Task: estimate the ωB97X-D3(BJ) result for gas-phase ligand exchange between RhHF5 and AlH3 to form RhH2F4 and AlH2F (remark: a species has a lower, rearranged form; a species is a high-lying quartet, not what would really form).
Answer: length of the newly formed Rh–H bond in the first product 1.51 Å, Rh-H Mayer BO (bond formed, product 1) 0.87 and Hirshfeld charge of Rh in the first product 0.77 e

Task: estimate the ωB97X-D3(BJ) result for gas-phase ligand exchange between RhHF5 and BH3 to form RhH2F4 and BH2F (remark: a species has a lower, rearranged form; a species is a high-lying quartet, not what would really form).
Answer: length of the newly formed Rh–H bond in the first product 1.51 Å, Rh-H Mayer BO (bond formed, product 1) 0.87 and Hirshfeld charge of Rh in the first product 0.77 e